a 4-atom Mn cluster on bare β-Si3N4(0001) (unreacted with the surface) was studied in rev-vdW-DF2 (remark: the same calculation in r2SCAN+rVV10 missed its lab check; an atom lies within the surface; its magnetic state differs between methods; the surface is metastable, as it has a lower form; the flat form isn't level), where its relative energy of the upright or heaped isomer with respect to the flat-lying isomer equals 0.95 eV. Re_3 cluster on monolayer MoS2 (unreacted with the surface) was studied in DFT-PBEsol (remark: the same calculation in r2SCAN+rVV10 missed its lab check; rests on an intact structure that is metastable against reacting with the surface), where its relative energy of the upright or heaped isomer with respect to the flat-lying isomer equals -0.98 eV. Within r²SCAN+rVV10, W_3/SiO2(101) (α-cristobalite, 4.9 Si-H nm⁻²) (unreacted with the surface) (remark: this method missed its lab check; rests on an intact structure that is metastable against reacting with the surface) is found to have a relative energy of the upright or heaped isomer with respect to the flat-lying isomer of 0.16 eV. Within DFT-PBEsol, a 6-atom Mn cluster on monolayer 1T-HfS2 (unreacted with the surface) (remark: the same calculation in r2SCAN+rVV10 missed its lab check; the flat form isn't level) is found to have a relative energy of the upright or heaped isomer with respect to the flat-lying isomer of -0.20 eV. Zn_6 on clean TiN(100) (unreacted with the surface) was studied in DFT-PBEsol (remark: the same calculation in r2SCAN+rVV10 missed its lab check; a larger cell may hold a lower, longer shape), where its relative energy of the upright or heaped isomer with respect to the flat-lying isomer equals 0.30 eV. a 2-atom Zn cluster on Ru(0001), with a quarter layer of O in hcp hollows (2×2) (unreacted with the surface) was studied in r²SCAN+rVV10 (remark: this method missed its lab check; the slab's magnetism may be an artefact), where its relative energy of the upright or heaped isomer with respect to the flat-lying isomer equals 1.09 eV. Au_6 cluster on monolayer MoSe2 (unreacted with the surface) was studied in DFT-PBEsol (remark: the same calculation in r2SCAN+rVV10 missed its lab check; the flat form isn't level), where its relative energy of the upright or heaped isomer with respect to the flat-lying isomer equals -0.14 eV. a 4-atom Re cluster on monolayer WS2 (unreacted with the surface) was studied in DFT-PBEsol (remark: the same calculation in r2SCAN+rVV10 missed its lab check; rests on an intact structure that is metastable against reacting with the surface), where its relative energy of the upright or heaped isomer with respect to the flat-lying isomer equals -1.76 eV. Within r²SCAN+rVV10, a 6-atom Zn cluster on bare NiAl(110) (unreacted with the surface) (remark: this method missed its lab check; a larger cell may hold a lower, longer shape) is found to have a relative energy of the upright or heaped isomer with respect to the flat-lying isomer of -0.13 eV. Within r²SCAN+rVV10, In_6 cluster on uncovered β-Mo2N(001) (unreacted with the surface) (remark: this method missed its lab check; a larger cell may hold a lower, longer shape; the slab's magnetism may be an artefact) is found to have a relative energy of the upright or heaped isomer with respect to the flat-lying isomer of 0.52 eV. Within r²SCAN+rVV10, Al_4 on clean TiC(100) (unreacted with the surface) (remark: this method missed its lab check) is found to have a relative energy of the upright or heaped isomer with respect to the flat-lying isomer of 1.72 eV. cluster of 2 Zn atoms on Cu(100) (unreacted with the surface) was studied in RPBE (remark: the same calculation in r2SCAN+rVV10 missed its lab check), where its relative energy of the upright or heaped isomer with respect to the flat-lying isomer equals 0.69 eV. a 4-atom In cluster on bare wurtzite ZnO(10-10) (unreacted with the surface) was studied in HSE06+D3(BJ)//r²SCAN+rVV10 (remark: the same calculation in r2SCAN+rVV10 missed its lab check), where its relative energy of the upright or heaped isomer with respect to the flat-lying isomer equals 0.91 eV. Within RPBE, a 4-atom Al cluster on clean TiSi2(001) in the C54 structure (unreacted with the surface) (remark: the same calculation in r2SCAN+rVV10 missed its lab check; the thin slab distorts; the surface is metastable, as it has a lower form) is found to have a relative energy of the upright or heaped isomer with respect to the flat-lying isomer of 0.99 eV. W_4 on clean IrO2(110) (unreacted with the surface) was studied in DFT-PBEsol (remark: the same calculation in r2SCAN+rVV10 missed its lab check; may include a change of the surface itself; a larger cell may hold a lower, longer shape; rests on an intact structure that is metastable against reacting with the surface; the thin slab distorts), where its relative energy of the upright or heaped isomer with respect to the flat-lying isomer equals -0.10 eV. 6-atom Nb cluster on the unpassivated (001) surface of β-Mo2N-type tetragonal W2N (unreacted with the surface) was studied in r²SCAN+rVV10 (remark: this method missed its lab check; a larger cell may hold a lower, longer shape; rests on an intact structure that is metastable against reacting with the surface; the slab's magnetism may be an artefact; the surface is metastable, as it has a lower form), where its relative energy of the upright or heaped isomer with respect to the flat-lying isomer equals 0.58 eV.